Within DFT (LDA), V<sub>K</sub><sup>0</sup> (4-fold site) in K<sub>3</sub>TaO<sub>8</sub> [I-42m] (24-atom simulation cell) is found to have a total magnetization of the cell of 1 μ_B and a largest atomic spin magnetic moment of 0.072 μ_B.

F<sub>i</sub><sup>0</sup> in ordered Ge<sub>0.25</sub>Si<sub>0.75</sub>O<sub>2</sub> [Cmmm] (24-atom simulation cell) was studied in DFT (PBE), where its total magnetization of the cell equals 1 μ_B and its largest atomic spin magnetic moment equals 0.525 μ_B.

Within DFT (LDA), V substituting for Hf (next to 3 S and 3 Se) in Hf2ZrS5Se [P3m1] (12.5% V) is found to have a total magnetization of the cell of 1 μ_B and a largest atomic spin magnetic moment of 1.185 μ_B.

Vanadium on the Ti site in Ti<sub>3</sub>MnO<sub>8</sub> [P6<sub>3</sub>mc] (site fraction 1/6) was studied in PBE+U, where its total magnetization of the cell equals 7 μ_B and its largest atomic spin magnetic moment equals 3.198 μ_B.

In<sub>Sn</sub> in Ba<sub>2</sub>SnTiO<sub>6</sub> [Fm-3m] (site fraction 1/4) was studied in r²SCAN+rVV10 (remark: doubtful), where its total magnetization of the cell equals 0.291 μ_B and its largest atomic spin magnetic moment equals 0.025 μ_B.

Within DFT (PBEsol), V<sub>Fe</sub><sup>0</sup> in rhombohedral bismuth iron oxide (30-atom simulation cell) is found to have a total magnetization of the cell of 0.005 μ_B and a largest atomic spin magnetic moment of 3.672 μ_B.

Sr<sub>Na</sub> in NaCrO<sub>2</sub> (sodium chromium oxide) [C2/m] (site fraction 1/8) was studied in SCAN, where its total magnetization of the cell equals 0.999 μ_B and its largest atomic spin magnetic moment equals 2.912 μ_B.

V<sub>Ge</sub><sup>0</sup> in ordered Ge<sub>0.25</sub>Si<sub>0.75</sub> [P-4m2] (64-atom simulation cell) was studied in hybrid DFT (HSE06) (remark: doubtful), where its total magnetization of the cell equals 0.000 μ_B.

Within DFT (PBEsol), V<sub>Mg</sub><sup>0</sup> (site 1 of 2) in Mg<sub>2</sub>CdHgTe<sub>4</sub> [Pm] (32-atom simulation cell) (remark: doubtful) is found to have a total magnetization of the cell of 0.367 μ_B and a largest atomic spin magnetic moment of 0.028 μ_B.

V<sub>Mg</sub><sup>0</sup> (site 1 of 2) in ordered Mg<sub>0.75</sub>Zn<sub>0.25</sub>O [Pmmm] (32-atom simulation cell) was studied in DFT (PBEsol) (remark: doubtful), where its total magnetization of the cell equals 1.922 μ_B.

V<sub>In</sub><sup>0</sup> (site 1 of 4) in ordered In<sub>0.8</sub>Al<sub>0.2</sub>Sb [Cm] (30-atom simulation cell) was studied in DFT (PBE) (remark: doubtful: the moment doesn't fit the electron count, so bands are partly filled on this k-mesh), where its total magnetization of the cell equals 0.772 μ_B and its largest atomic spin magnetic moment equals 0.045 μ_B.

Within PBE+D4, S<sub>Al</sub><sup>0</sup> in GaAlS<sub>3</sub> [P-1] (30-atom simulation cell) is found to have a total magnetization of the cell of 1 μ_B and a largest atomic spin magnetic moment of 0.350 μ_B.

N<sub>O</sub> (next to 1 Al and 2 Ga) in GaAlO<sub>3</sub> [P2<sub>1</sub>] (5.56% N-doped) was studied in DFT (PBEsol), where its total magnetization of the cell equals 0.999 μ_B and its largest atomic spin magnetic moment equals 0.539 μ_B.

Within DFT (PBE), V<sub>In</sub><sup>0</sup> in CuAu-ordered In<sub>0.5</sub>Ga<sub>0.5</sub>Sb [P-4m2] (32-atom simulation cell) is found to have a total magnetization of the cell of 1.01 μ_B and a largest atomic spin magnetic moment of 0.059 μ_B.

Within DFT (PBE), V<sub>Al</sub><sup>0</sup> in BiFe<sub>2</sub>AlO<sub>6</sub> [R3] (40-atom simulation cell) is found to have a total magnetization of the cell of 3 μ_B and a largest atomic spin magnetic moment of 3.498 μ_B.

Within mBJ, P<sub>C</sub> in Al<sub>2</sub>CO (aluminium monoxycarbide) [P-6m2] (site fraction 1/8) is found to have a total magnetization of the cell of 1 μ_B and a largest atomic spin magnetic moment of 0.065 μ_B.